Computed values

non-crystalline InGaZnO4, O atom (neighbours Ga at 1.83 Å (which has 4 O), Ga at 1.90 Å (3 O), Zn at 1.93 Å (4 O); 3.5 Å from the defect) at an O vacancy holding one H (charge -1; as H on metal; the missing O was bonded to 2 Ga and 1 Zn; nearest metals Zn at 1.6 Å, Ga at 1.8 Å, Ga at 1.9 Å, Zn at 3.2 Å and In at 3.3 Å); HSE06 on r2SCAN geometries (remark: such values missed their lab check; a learned potential made the glass; it may ionize in a larger cell; metals trap two of the electrons, and in HSE06 such forms are almost never as stable as charge +1); oxygen-17 quadrupolar coupling C_Q 4.27 MHz; η_Q 0.25